Within r²SCAN+rVV10, WF6 adsorbed on hydroxylated hexagonal La2O3(0001), with 10.0 OH per nm² (coverage 0.83 per nm², intact) (remark: partly dissociated, with a bond stretched by over 18%; one of several forms of this termination; the surface is metastable, as it has a lower form; a bond of the surface opens) is found to have a shortest F(adsorbate)-La(surface) bond length of 2.57 Å, a shortest W(adsorbate)-O(surface) bond length of 1.73 Å, an O-H(surf)···F hydrogen bond length (shortest, H···F) of 1.94 Å and a largest change in tungsten-fluorine bond length on adsorption of 0.365 Å.